Ti₂CSn MAX phase | GGA-PBE | electronic density of states near the Fermi level (within about 0.2 eV) 0.473 states/eV per atom
layered perovskite Sr2RuO4 (space group I4/mmm) | r2SCAN+rVV10 | electronic density of states near the Fermi level (within about 0.2 eV) 0.487 states/eV per atom
AuCu (space group P6₃/mmc, no. 194) | GGA-PBE | electronic density of states near the Fermi level (within about 0.2 eV) 0.265 states/eV per atom
CrMoN₂ (space group P3̄m1, no. 164), using the WMoN₂ cell parameters | GGA-PBE | electronic density of states near the Fermi level (within about 0.2 eV) 0.750 states/eV per atom | mean Fermi speed 3.205 10⁵ m/s | electron spin polarization in an energy window around EF 39.46 % | highest spin magnetic moment among all atomic sites 1.389 Bohr magnetons
CoPdNiSi₆ (space group Imm2, no. 44), uniaxially strained by +0.8% along [010] | r²SCAN | electronic density of states near the Fermi level (within about 0.2 eV) 0.141 states/eV per atom | E_strained − E_unstrained 0.272 meV atom⁻¹ | tension-positive uniaxial stress 0.815 GPa
BaSrZrNbO6 (space group F-43m) | GGA-PBE | electronic density of states near the Fermi level (within about 0.2 eV) 0.202 states/eV per atom
TiCrC₂ (space group P4/mmm, no. 123), using the TiNbC₂ cell parameters | LDA | electronic density of states near the Fermi level (within about 0.2 eV) 0.845 states/eV per atom | mean Fermi speed 2.251 10⁵ m/s | electron spin polarization in an energy window around EF 51.64 % | highest spin magnetic moment among all atomic sites 1.401 Bohr magnetons
γ-Cu3Sn (space group Fm-3m), at 3 GPa | WC (remark: doubtful) | electronic density of states near the Fermi level (within about 0.2 eV) 0.211 states/eV per atom